orthorhombic Sc5Ni4Ge6 [Immm, no. 71] | DFT (r2SCAN) | interband ε2 (3 eV): 15 | interband ε2 (5 eV): 9.8
orthorhombic La2Cu3Al5 [Ibam, no. 72] | DFT (r2SCAN) | states at the Fermi level per eV per atom of its element (La 5d): 0.90 | states at the Fermi level per eV per atom of its element (La 4f): 0.066 | states at the Fermi level per eV per atom of its element (Cu 3d): 0.11 | states at the Fermi level per eV per atom of its element (Al 3p): 0.33
tetragonal Sc2VGaN [P4/mmm, no. 123] | DFT (r2SCAN) | states at the Fermi level: 0.47 per eV per atom
Rb4CePu3S8 [R-3m] | r²SCAN+rVV10 | mean Bader charge (Rb): 0.80 e | mean Bader charge (Ce): 1.87 e | mean Bader charge (Pu): 1.83 e | mean Bader charge (S): -1.32 e
ScFeSi2 [Pbam] | DFT (r2SCAN) | largest spin moment within a sphere: 1.88 μB | best other order less best altermagnet: -18 meV per magnetic atom
rhombohedral Ca3Ag8In [R3m, no. 160] | DFT (r2SCAN) | states at the Fermi level per eV per atom of its element (Ca 3d): 0.42 | states at the Fermi level per eV per atom of its element (Ag 4d): 0.043 | states at the Fermi level per eV per atom of its element (In 5s): 0.064 | states at the Fermi level per eV per atom of its element (In 5p): 0.83
cubic V3Ir4Al8 [Pm-3m, no. 221] | DFT (r2SCAN) | field gradient Vzz (V): 0.15 ×10²¹ V/m² | field gradient's asymmetry (V): 0.00 | quadrupole coupling size (V): 0.187 MHz | highest NQR line (V): 0.040 MHz | field gradient Vzz (Al): 1.79 ×10²¹ V/m² | field gradient's asymmetry (Al): 0.00
Cs2UBr4F2 [C2/m] | r²SCAN+U | sizes of spin moments (with spin-orbit coupling, U): 1.50 μB | net spin moment (with spin-orbit coupling): 1.90 μB per formula unit